First-principles data

Compound, Space group, Case, Functional, Remark, ¹²¹Sb NQCC [MHz], ηQ, Spin-up minus spin-down electron count in the atom's Voronoi cell [electrons], s-orbital spin population in the atom's PAW sphere [electrons], PAW-sphere p spin population of the atom [electrons], Integrated d spin density inside the atomic PAW sphere [electrons]
diamond cubic silicon, "Fd-3m, No. 227", "pair made of a substitutional Sb dopant and a vacancy, charge 0, spin 1/2, about Cs symmetry, nucleus: Sb with 3 Si at 2.57 to 2.59 Å, part of the defect, 3.58 Å from the atom with the most spin", HSE06 hybrid DFT, the ground state is unsure, 197, 0.19, 0.022, 0.009, 0.002, 0.003